Simulation summary

Compound & Case & Theory & Remark & Result \\
\hline
gaseous Pd(PF3)3 & name: tris(trifluorophosphine)palladium & ωB97M-V//ωB97X-D3(BJ) & not checked against measurements & VIE 9.63 eV; adiabatic ionization energy 8.40 eV; VEA 0.92 eV; adiabatic EA 1.30 eV; anion vertical electron detachment energy (VEDE) 1.70 eV \\
gaseous S2 & name: disulfur & CCSD(T)//ωB97X-D3(BJ) & not checked against measurements & VIE 9.33 eV; VEA 1.43 eV; anion vertical electron detachment energy (VEDE) 1.74 eV \\
gaseous GaMe(dmae) & name: (2-dimethylaminoethoxo)(methyl)gallium & ωB97M-V//ωB97X-D3(BJ) & not checked against measurements & VIE 6.33 eV; adiabatic ionization energy 5.09 eV; VEA 0.23 eV; adiabatic EA 0.92 eV; anion vertical electron detachment energy (VEDE) 1.47 eV \\
gaseous Au(CO) & name: carbonylgold & PBE0-D3(BJ)//ωB97X-D3(BJ) & not checked against measurements & VIE 8.05 eV; adiabatic ionization energy 7.63 eV; VEA 1.33 eV; adiabatic EA 1.52 eV; anion vertical electron detachment energy (VEDE) 2.14 eV \\
gaseous RuF(CO)4 & name: tetracarbonylfluororuthenium & r2SCAN-D4//ωB97X-D3(BJ) & not checked against measurements & VIE 8.11 eV; adiabatic ionization energy 7.75 eV; VEA 2.06 eV; adiabatic EA 2.75 eV; anion vertical electron detachment energy (VEDE) 3.67 eV \\
gaseous Mo(C6H6)(CO)3 & name: (benzene)tricarbonylmolybdenum & ωB97M-V//ωB97X-D3(BJ) & not checked against measurements & VIE 7.35 eV; adiabatic ionization energy 6.96 eV; adiabatic EA 0.23 eV; anion vertical electron detachment energy (VEDE) 0.94 eV \\
gaseous VS2 & name: vanadium disulfide & ωB97M-V//ωB97X-D3(BJ) & not checked against measurements; the double hybrid and the other functionals disagree; spin-contaminated & VIE 8.82 eV \\
gaseous SiI & name: iodosilylidyne radical & ωB97M-V//ωB97X-D3(BJ) & not checked against measurements & VIE 7.16 eV; VEA 1.21 eV; adiabatic EA 1.42 eV; anion vertical electron detachment energy (VEDE) 1.52 eV \\
gaseous N(OH) & name: hydroxonitrogen & CCSD(T)//ωB97X-D3(BJ) & not checked against measurements & VIE 10.28 eV; adiabatic ionization energy 9.76 eV \\
gaseous SeHMe & name: hydrido(methyl)selenium & ωB97M-V//ωB97X-D3(BJ) & - & VIE 8.93 eV \\
gaseous SnF2I & name: difluoroiodotin & B2GP-PLYP-D3(BJ)//ωB97X-D3(BJ) & not checked against measurements & VIE 9.67 eV; adiabatic ionization energy 8.93 eV; adiabatic EA 4.03 eV \\
gaseous GaBr & name: gallium monobromide & r2SCAN-D4//ωB97X-D3(BJ) & this method's mean absolute error is over its lab check's limit & VIE 9.60 eV \\
gaseous nPrCOOH & name: butyric acid & B2GP-PLYP-D3(BJ)//ωB97X-D3(BJ) & - & VIE 10.68 eV \\
gaseous Ru(CO)3(PF3) & name: tricarbonyl(trifluorophosphine)ruthenium & r2SCAN-D4//ωB97X-D3(BJ) & not checked against measurements & VIE 8.46 eV; adiabatic ionization energy 7.67 eV; VEA 1.73 eV; adiabatic EA 2.31 eV; anion vertical electron detachment energy (VEDE) 2.81 eV \\
gaseous TiF(OH) & name: fluoro(hydroxo)titanium & r2SCAN-D4//ωB97X-D3(BJ) & not checked against measurements & VIE 7.48 eV; adiabatic ionization energy 7.30 eV; VEA 0.50 eV; adiabatic EA 0.53 eV; anion vertical electron detachment energy (VEDE) 0.57 eV \\
gaseous YCl2(NCO) & name: dichloro(isocyanato)yttrium & B2GP-PLYP-D3(BJ)//ωB97X-D3(BJ) & not checked against measurements & VIE 11.04 eV; adiabatic ionization energy 10.43 eV; VEA 1.43 eV; adiabatic EA 1.57 eV; anion vertical electron detachment energy (VEDE) 1.77 eV \\
gaseous BF2(OH2) & name: aquadifluoroboron & ωB97M-V//ωB97X-D3(BJ) & not checked against measurements & VIE 7.93 eV; adiabatic ionization energy 5.61 eV; VEA 0.14 eV; AEA (anion consists of loosely bound fragments) 1.65 eV; vertical detachment energy of the anion (weakly bound fragments) 2.43 eV \\
gaseous Ge(NHMe)4 & name: tetrakis(methylamino)germane & ωB97M-V//ωB97X-D3(BJ) & not checked against measurements & VIE 8.27 eV; adiabatic ionization energy 7.71 eV \\
gaseous SnCl3(OtBu) & name: (tert-butoxo)trichlorotin & ωB97M-V//ωB97X-D3(BJ) & not checked against measurements & VIE 10.34 eV; VEA 0.78 eV; adiabatic EA 2.13 eV; anion vertical electron detachment energy (VEDE) 3.46 eV \\
gaseous IrCp(CO)(NMe3) & name: carbonyl(cyclopentadienyl)(trimethylamine)iridium & PBE0-D3(BJ)//ωB97X-D3(BJ) & not checked against measurements & VIE 6.04 eV; adiabatic ionization energy 5.86 eV; AEA (anion consists of loosely bound fragments) 0.21 eV; vertical detachment energy of the anion (weakly bound fragments) 1.83 eV \\
gaseous SbH2(OiPr) & name: dihydrido(isopropoxo)antimony & ωB97M-V//ωB97X-D3(BJ) & not checked against measurements & VIE 9.69 eV; adiabatic EA 0.11 eV; anion vertical electron detachment energy (VEDE) 1.61 eV \\
gaseous Si(OH)3(OEt) & name: ethoxytrihydroxysilane & r2SCAN-D4//ωB97X-D3(BJ) & not checked against measurements & VIE 10.04 eV; adiabatic ionization energy 9.37 eV \\
gaseous BaBr & name: barium monobromide & r2SCAN-D4//ωB97X-D3(BJ) & not checked against measurements & VIE 4.92 eV; adiabatic ionization energy 4.93 eV; VEA 0.79 eV; adiabatic EA 0.85 eV; anion vertical electron detachment energy (VEDE) 0.84 eV \\
gaseous Hf(NMe2)3(OMe) & name: tris(dimethylamido)(methoxo)hafnium & ωB97M-V//ωB97X-D3(BJ) & not checked against measurements & VIE 7.76 eV; adiabatic ionization energy 7.02 eV \\